* additional silver atom in the amorphous Ga₂O₃ matrix, charge +2, mean over cells' lowest sites: DFT (r2SCAN) (remark: this method missed its lab check; a learned potential made the glass) nearest-neighbour distance from Ag 2.08 Å
* single Ag interstitial in silicon-rich amorphous SiN:H with 13% H content, charge -1, mean over cells' lowest sites: DFT (r2SCAN) (remark: this method missed its lab check; the glass is a bond-switching model) nearest-neighbour distance from Ag 2.13 Å
* additional silver atom in the amorphous Si₃N₄ matrix, charge -1, mean over cells' lowest sites: DFT (r2SCAN) (remark: this method missed its lab check; a learned potential made the glass; the guest binds to a flaw of the glass in some cells) nearest-neighbour distance from Ag 2.20 Å
* additional silver atom in the amorphous InGaZnO₄ matrix, charge +2, mean over cells' lowest sites: DFT (r2SCAN) (remark: this method missed its lab check; a learned potential made the glass) nearest-neighbour distance from Ag 2.10 Å